According to r2SCAN, hexagonal MgIn2As2 [#194] has a D(E) averaged from about 0.2 eV below to about 0.2 eV above EF of 0.054 states/eV per atom.